DFT results

Compound & Space group & Case & Functional & Result \\
\hline
NaIn3 & Pm-3m & neutral In vacancy, 32-atom cell & DFT (r2SCAN) & mean outward shift of the defect site's first shell of neighbours -0.022 Å; largest shift of a host atom 0.199 Å \\
Zn₂AgPd₈ & C2/m & neutral Ag-on-Pd antisite defect (Ag_Pd) (site 1 of 4), relative to the pure elements, supercell of 33 atoms & DFT (r2SCAN) & formation energy 0.13 eV \\
AlInCaS₄ & Cmcm & - & GW (G₀W₀@r2SCAN) & calculated widest gap near the Fermi level 3.079 eV; calculated gap between filled and empty levels 3.079 eV \\
HfSeTe & Cm & sheet, 1 layer & r2SCAN+D3(BJ) & formation energy -1.17 eV per atom \\